First-principles data

* theta-alumina, V_Al–N_O complex, charge +1, spin 1/2, on the Al site with 4 O at a mean 1.77 Å and the O site with 3 Al at a mean 1.83 Å, about C1 symmetry, nucleus: Al with 6 O at 1.83 to 2.07 Å, 3.12 Å from the atom with the most spin: HSE (remark: the isotropic part lacks core polarization) smallest-magnitude principal value of the ²⁷Al hyperfine tensor 13.4 MHz, intermediate-magnitude principal value of the ²⁷Al hyperfine tensor 13.6 MHz, largest-magnitude principal value of the ²⁷Al hyperfine tensor 20.8 MHz
* aluminum nitride (AlN), Ti_Al–Sc_Al complex, charge -1, spin 1, about Cs symmetry, nucleus: Al with 4 N at 1.84 to 1.90 Å, 3.18 Å from the atom with the most spin, mean of 2 alike: HSE (remark: the isotropic part lacks core polarization) smallest-magnitude principal value of the ²⁷Al hyperfine tensor 9.07 MHz, intermediate-magnitude principal value of the ²⁷Al hyperfine tensor 9.59 MHz, largest-magnitude principal value of the ²⁷Al hyperfine tensor 11.6 MHz